Computed values

- 2H-ZnS, started as wurtzite: PET-OMat-S+D3(BJ) (machine-learned potential) formation energy -0.9 eV/atom; vs measured: ZnS (sphalerite, F-43m): formation enthalpy = -202.9 kJ/mol (298 K)
- Cr3 O7 Pb1 [P2₁/m]: PBE+U formation energy -1.9 eV/atom
- WSe3 [P21/c]: PBE (remark: doubtful: it includes the strain energy of another functional's geometry) formation energy -0.1 eV/atom
- Ba1 Cl2 [P-3m1]: PET-OMAD-S+D3(BJ) (machine-learned potential) formation energy -2.6 eV/atom; vs measured: Ba1 Cl2 (Pnma): formation enthalpy = -858.6 kJ/mol